DFT results

[HSE06 hybrid DFT] CrVO4-type VPO₄ (space group Cmcm, #63), temperature: 600: four-phonon scattering rate normalized to the total rate for heat-carrying phonons at 600 K (BTE at the HSE06 level) = 7.2 %, Λ_50 at 600 K (phonon BTE, HSE06) = 19.0 nm